DFT results

[DFT-PBEsol] DyCuOSe (space group P4/nmm), (101) surface, 3.5 Å film (remark: not the ground state): work function Φ = 4.08 eV
[optB88-vdW] Hf2MoSi2 (100) (space group P4/mbm), 13.2 Å film: work function Φ = 3.94 eV
[optB88-vdW] La3Cu (110) (space group P4/mmm), 10.3 Å film: work function Φ = 2.97 eV
[vdW-DF2] Y3Pd2Sn3 (10-10) (space group P-62m), 6.5 Å film: work function Φ = 4.09 eV